compound, space group, theory, result
half-Heusler MgAuSn, -, r2SCAN, density ρ 8.46 g/cm3; E_compound − E_competing phases -66 meV/atom; atomization energy per atom 3.27 eV per atom; density of states at the Fermi energy 0.33 per eV per atom
SrAgO2 (strontium silver oxide), Cmcm, r2SCAN+rVV10, density ρ 6.05 g/cm3; E_compound − E_competing phases 77 meV/atom; atomization energy per atom 4.34 eV per atom
Li6PtTe2 (lithium platinum telluride), Fm-3m, PBE, density ρ 4.56 g/cm3; E_compound − E_competing phases 366 meV/atom; atomization energy per atom 2.74 eV per atom; density of states at the Fermi energy 0.06 per eV per atom
Th2IrN2, I4/mmm, PBEsol, density ρ 13.90 g/cm3; density of states at the Fermi energy 0.32 per eV per atom